| crystal | case | functional | remark | result |
|---|---|---|---|---|
| substitutional Ga on the Si site 4.5 Å below the Mo/Si-terminated (110) surface of tetragonal MoSi2 | - | r2SCAN+rVV10 on rescaled rev-vdW-DF2 geometries | the same calculation in rev-vdW-DF2 missed its lab check on pure metals | ΔE_sub (Ga from GaH3(g) − 3/2 H2(g), Si to Si(s)) -0.96 eV |
| In_Si in TiSi(210) (Si/Ti-terminated, site depth 5.0 Å) | axis convention b < c < a | rev-vdW-DF2 | this method missed its lab check on pure metals | ΔE_sub (In from InH3(g) − 3/2 H2(g), Si to Si(s)) 0.16 eV |
| Rh in place of one Ti atom 4.2 Å below the Si-terminated C49-TiSi2(021) surface | axes a < c < b | BEEF-vdW on rescaled rev-vdW-DF2 geometries | the same calculation in rev-vdW-DF2 missed its lab check on pure metals; the real surface would probably be partly covered by its own adatoms | substitution energy E_sub (Rh on the Ti site, elemental solid reference states) 1.71 eV; segregation energy relative to the equivalent site 4.5 Å below the surface (negative if this site is favored) 0.03 eV |